Formula; Case; Theory; Remark; Average N adsorption energy referenced to gaseous NH3 less 3/2 H2, negative if exothermic [eV]
layer of atomic N on the Mo/Si-terminated tetragonal MoSi2(110) surface; nitrogen coverage 5.6 nm⁻²; RPBE on rescaled rev-vdW-DF2 geometries; the same calculation in rev-vdW-DF2 missed its lab check on pure metals; 0.41
layer of chemisorbed atomic nitrogen on stepped Rh(211); nitrogen coverage 9.9 nm⁻²; r2SCAN+rVV10 on rescaled rev-vdW-DF2 geometries; "the same calculation in rev-vdW-DF2 missed its lab check on pure metals; the slab may have a lower magnetic state; metastable, as a structure with two adatoms bonded lies lower"; 0.94